Computed values

formula; space group; theory; remark; total magnetic moment per atom [Bohr magnetons per atom]
Ga3Mo4Se11; No. 150; r²SCAN+rVV10; -; 0.0
LiTi3Pt2O; Fd-3m; DFT-r2SCAN; -; 0.0
wurtzite indium antimonide; -; DFT-HSE06; -; 0.0
ordered Ge0.5Si0.5O2; No. 82; DFT-r2SCAN; -; 0.0
Heusler Ru2TaAl; No. 225; DFT-r2SCAN; -; 0.0
GeSi2O6; No. 15; DFT-r2SCAN; -; 0.0
Na8Be6Si41; Pmm2; DFT-r2SCAN; -; 0.0
ScZr2; No. 191; DFT-PBEsol; -; 0.0
Pt2Si; Fm-3m; DFT-r2SCAN; -; 0.0
MgHfGa2; P4/mmm; DFT-PBEsol; -; 0.0
CuAuGaAlTe4; No. 82; r²SCAN+rVV10; -; 0.0
Sn3SbAs2; No. 164; r²SCAN+rVV10; -; 0.0
Ga2TeSe2; No. 9; r²SCAN+rVV10; -; 0.0
Y2W3O12; Pbcn; r²SCAN0; -; 0.0
Ca3Hf2O7; No. 36; DFT-HSE06; -; 0.0
Hf4N3Se2; No. 166; DFT-r2SCAN; -; 0.0
LiBTe2; No. 122; HSE06+D3; -; 0.0
ordered Mg0.5Zn0.5Br2; No. 110; DFT-r2SCAN; -; 0.0
Al2Si2O7; No. 12; DFT-r2SCAN; -; 0.0
TaO2 (tantalum dioxide); No. 29; DFT-r2SCAN; the magnetic order is undecided; 0.0
Rb2Mo3O9(TeO3); No. 146; DFT-r2SCAN; -; 0.0
ScZr2N3; No. 139; DFT-r2SCAN; -; 0.0
NaSc3S4; No. 166; r²SCAN+rVV10; -; 0.0
NaLa2BiSe2; No. 164; rev-vdW-DF2; -; 0.0
WO2 (tungsten dioxide); No. 136; r²SCAN+U; -; 0.7
SbTeSe; No. 12; r²SCAN+D4; -; 0.0
NH4In8(PH4)I10; No. 1; r²SCAN+rVV10; -; 0.0
HgSn6; No. 63; r²SCAN+rVV10; -; 0.0
M-neodymium niobate; -; DFT-r2SCAN; 4f moments left out; 0.0
Ni5CuZn3; No. 107; DFT-r2SCAN; the magnetic order is undecided; 0.0
MnCoSi4; No. 142; DFT-r2SCAN; -; 0.0
MnNiAs; No. 189; DFT-r2SCAN; -; 0.0